- amorphous In-Zn-O with In:Zn = 1:3, Zn atom (with a share of the trapped electrons; neighbours O at 1.96, 2.02 and 2.13 Å; nearest metal Zn at 2.54 Å; 1.44 Å from the defect) at an O vacancy (charge 0; the missing O was bonded to 1 In and 3 Zn; nearest metals Zn at 1.4 Å, Zn at 1.8 Å, In at 2.0 Å, Zn at 2.5 Å and Zn at 3.1 Å): HSE06 ΔSCF on r2SCAN geometries (remark: not checked against measurements; a learned potential made the glass; the structure isn't a minimum in HSE06) EB(Zn 2p) − ⟨EB(Zn 2p, defect-free film)⟩ -0.02 eV
- NH3 adsorbate on NH2/NH-terminated β-Si3N4(0001) (6.0 NH2 nm⁻², 6.0 NH nm⁻²), coverage 0.67 per nm², intact: CCSD(T)-corrected RPA+rSE//r2SCAN+rVV10 (remark: not checked against measurements) electronic adsorption energy ΔE_ads, exothermic negative -0.22 eV
- gaseous AlClBr, name: bromochloroaluminium: binary-encounter-Bethe (BEB) theory on Hartree-Fock orbitals with an ωB97M-V threshold (remark: not checked against measurements) Maxwellian EII rate coefficient at kT_e = 2 eV 3.9e-16 m³/s, Maxwellian EII rate coefficient at kT_e = 3 eV 2.9e-15 m³/s, Maxwellian EII rate coefficient at kT_e = 5 eV 1.7e-14 m³/s, Maxwellian EII rate coefficient at kT_e = 10 eV 8.2e-14 m³/s
- monoclinic hafnium oxide, Rh_{i}, charge +1, atom: O with 1 Rh at 2.04 Å and 3 Hf at 2.10 to 2.21 Å, 2.0 Å from the defect: HSE06 ΔSCF on r2SCAN geometries (remark: such values missed their lab check) ΔEB(O 1s) relative to the same site in the perfect lattice 0.80 eV, O 1s binding energy minus its site-averaged value in the defect-free lattice 0.54 eV